Computed values

Compound  Symmetry  System  Method  Remark  Result
2H-MoTe2 (P63/mmc) substitutionally doped with arsenic to 2.6×10²⁰ cm⁻³ (1% of the tellurium sites)  -  bulk layered crystal, periodic array of neutral dopants, at the undoped r2SCAN+rVV10 lattice, no spin-orbit coupling  LAK on r2SCAN+rVV10 geometries  not checked against measurements  As share of the CB edge 0.1 %; CBM exchange splitting ΔE_ex (minority − majority) 0.007 eV
SiHCl3 on OH/H-terminated Ge(100)-(2×1), one of each per dimer, with the OH groups all on one side of the dimer row  -  coverage 0.78 per nm², reacted: split into SiOHCl3 (with OH from the surface, unbound) and H (on Ge), 1 Si-H bond opened  rev-vdW-DF2//r2SCAN+rVV10  not checked against measurements; other products may be lower  reactive chemisorption energy, gas-phase reference (negative = exothermic) -1.47 eV
the aqueous cleavage of the Ge-N bond of GeF3-NH2 (a cluster model of the oxidised surface of a nitride of Ge) by HF  -  3 further explicit waters, etchant at 1 mol/L, associative path  ωB97M-V/C-PCM//B3LYP-D4  this method missed its lab check  largest free energy barrier at 25 °C measured from the reactants or any preceding minimum 96.2 kJ/mol; lg(k/s⁻¹) per bond from Eyring theory at 25 °C and c(etchant) = 1 mol/L -4.1
a-In-Ga-O (cation ratio In:Ga = 1:1)  -  Ga atom (neighbours O at 1.88, 1.90, 1.91 and 2.03 Å; H at 1.67 Å; nearest metal In at 2.94 Å; 1.67 Å from the defect) at an O vacancy with one H 2.1 Å away (charge -1; as H on metal; the missing O was bonded to 1 In and 2 Ga; the metals nearest to the vacant site are Ga at 1.4 Å, In at 1.7 Å, Ga at 2.5 Å, Ga at 3.4 Å and Ga at 3.4 Å)  LAK on r2SCAN geometries  such values missed their lab check; a learned potential made the glass; the structure isn't a minimum in HSE06; metals trap two of the electrons, and in HSE06 such forms are almost never as stable as charge +1  NQCC C_Q for Ga-71 19.3 MHz; EFG asymmetry parameter η 0.50
hydroxylated α-Al2O3(0001), with 5.1 terminal OH and 5.1 bridging OH per nm²  -  etch step *Al + *OH + HCl(g) → *Al-Cl + H2O(g) (HCl turning OH into H2O), 1.37 nm² cell  rev-vdW-DF2//r2SCAN+rVV10  not checked against measurements  net energy change from isolated reactants to isolated products -0.31 eV; reaction energy ΔE_r (free reactants to adsorbed products, desorption excluded) -1.09 eV; energy required to desorb the volatile reaction product 0.78 eV
added Ir atom in a-GeS2  -  charge +1, mean over cells  PBEsol on r2SCAN geometries  not checked against measurements; a learned potential made the glass; the guest binds to a flaw of the glass in some cells; a lower path may be missing  energy barrier to migrate 10 Å from the most stable site 2.93 eV
HfSiO4  I41/amd  N on O's site next to Y on Hf's site, in its lowest form at each charge  DD-r2SCAN  not checked against measurements  V_rel (q = 0) 11.4 Å3
aminated m-HfO2(001) with 3.8 bridging NH2/nm² and 3.8 bridging OH/nm²  -  O atom (bonded to Ru, and to Hf of the surface) of intact adsorbed RuO4, coverage 0.95 per nm²  r2SCAN+rVV10  the surface is metastable, as it has a lower form  oxygen–ruthenium bond length 1.71 Å; O–Hf(surf) bond length 2.38 Å; vertical offset Δz from the highest non-H atom of the pre-adsorption surface 0.8 Å
reaction TaCpN* → Ta(Cp)* + N* on N-terminated ε-TaN(10-11)  -  -  optB88-vdW//rev-vdW-DF2  the same calculation in rev-vdW-DF2 missed its lab check; the saddle has no imaginary mode on a rigid slab  activation energy from the adsorbed reactant 1.00 eV
reaction Al(CH3)3* → Al(CH3)2* + CH3* on Al/Rh-terminated RhAl(110) precovered with 3.0 CH2CHCH2 per nm²  -  1.01 nm² cell  harmonic transition-state theory on optB88-vdW//rev-vdW-DF2  the same calculation in rev-vdW-DF2 missed its lab check on clean surfaces' barriers; the barrier may be too high, as the path starts above the reactants' lowest state; the saddle has no imaginary mode on a rigid slab; the layer rearranges into a higher form than its reference, and a lower one may exist  decadic logarithm of the forward rate coefficient in s⁻¹ at 200 °C 6.1; decadic logarithm of the forward rate coefficient in s⁻¹ at 300 °C 7.3; decadic logarithm of the forward rate coefficient in s⁻¹ at 400 °C 8.2; log10 of the reverse rate constant in s⁻¹ at 300 °C, per site at unit coverages 1.4; log10 γ (reaction probability per gas-phase collision with the surface, no blocking by the layer, 300 °C) -2.6
4H-SiC  P63mc  C on Si's site next to vanadium (V, which isn't a vacancy) on Si's site, 4H polytype, charge -1, spin 1, on the quasi-cubic site of Si and the quasi-cubic site of Si, about C1 symmetry, nucleus: Si with 4 C at 1.83 to 1.90 Å, 3.11 Å from the atom with the most spin  r2SCAN on HSE06 geometries  -  ∫(ρ↑ − ρ↓) dV over the atom's Voronoi cell 0.012 electrons
Al3Ru2  I4/mmm  vacancy-mediated In diffusion, on Ru's site, paired with a vacancy of Ru  r²SCAN  -  transition-state indium magnetic moment 0 Bohr magnetons; defect relaxation volume in the saddle-point configuration 14.5 Å3; d_min(In-Al) at the TS 2.73 Å; d_min(In-Ru) at the TS 2.94 Å
reaction Ru(cymene)(chd)* → Ru(chd)* + cymene* on Ru(10-15) precovered with 0.6 cymene per nm²  -  1.69 nm² cell, chd: 1,3-cyclohexadiene, cymene: p-cymene  optB88-vdW//rev-vdW-DF2  the same calculation in rev-vdW-DF2 missed its lab check on clean surfaces' barriers; the barrier may be far too high, as the path may not begin at the reactant's lowest pose; the search may have missed a lower arrangement of the layer; the clean surface was searched harder than the layer  coverage-induced shift of the transition-state energy from its clean-surface value, both relative to the gas phase 0.51 eV
antiparallel bilayer of WGe2N4 sliding from AbBcBbA BaAcAaB to AbBcBbA CbBaBbC stacking  -  sites lettered from the bottom, anions in capitals  optB86b-vdW  not checked against measurements  lattice constant (fixed at the monolayer value) 3.009 Å; peak interlayer shear stress (out of AbBcBbA BaAcAaB stacking) 1130 MPa
P42/nmc tetragonal Hf0.5Zr0.5O2 containing 9.38% scandium and 9.38% vanadium on the metal sites  -  stress-free, one quasi-random Hf13Zr13Sc3V3O64 cell  HSE06 on r2SCAN+rVV10 geometries  the same calculation in r2SCAN+rVV10 missed its lab check  energy relative to the polar orthorhombic Pca2_1 phase -23.3 meV per formula unit
As2Se3  C2/m  interstitial Co  r2SCAN+rVV10  a lower state may be missing  N_unpaired (q = +3) 0.0; N_unpaired (q = +1) 2; N_unpaired (q = 0) 1; μ_Co in the PAW sphere at defect charge state q = +1 1.74 Bohr magnetons; μ_Co in the PAW sphere at defect charge state q = 0 1.20 Bohr magnetons